parallel bilayer of MoSi2N4 in AbBcBbA AbBcBbA stacking, sites lettered from the bottom, anions in capitals
functional: r2SCAN+rVV10
remark: not checked against measurements
energy relative to AbBcBbA BcCaCcB stacking: 63.59 meV per unit cell
distance from the top atomic plane of the lower layer to the bottom atomic plane of the upper layer: 3.486 Å